BaFeCoP₂ (barium iron cobalt phosphide) (#119), (100)-oriented surface, thickness t = 5.6 Å / r²SCAN / calculated Eg: 0.00 eV
BaMgAgGe₂ (barium magnesium silver germanide) (#119), Sn_Ge, 1 out of 10 / HSE / electronic density of states near the Fermi level (within about 0.4 eV): 0.242 states/eV per atom
WSi5C6 (P2), P substituting for C (next to 3 Si and 1 W), 1 in 12 / GGA-PBEsol / ΔE_sub: 0.73 eV
InS (indium sulfide) (#166), isolated sheet, 1-layer slab / r2SCAN+D3(BJ)-ATM+SOC / CBM depth below vacuum: 4.41 eV
Ta₃TiVC₅ (tantalum titanium vanadium carbide) (#107), Vac_C (q = 0) (next to 5 Ta and 1 Ti), 50-atom cell, μi = μi(pure element) / r2SCAN+SOC / formation energy: 0.63 eV
Au-Sn compound AuSn₂ (#15), (001)-oriented surface, thickness t = 10.7 Å / DFT-LDA (remark: doubtful: it includes the strain energy of another functional's geometry) / surface energy σ: 0.73 J m-2
Zr-Nb-Ag compound Zr₂NbAg (#123), (110)-oriented surface, thickness t = 4.8 Å / DFT-LDA / electronic density of states near the Fermi level (within about 0.2 eV): 1.221 states/eV per atom
ZrV₂O₇ (zirconium vanadium oxide) (#205), Re_Zr, 1 out of 4 / GGA-PBEsol (remark: doubtful) / ΔE_sub: 6.09 eV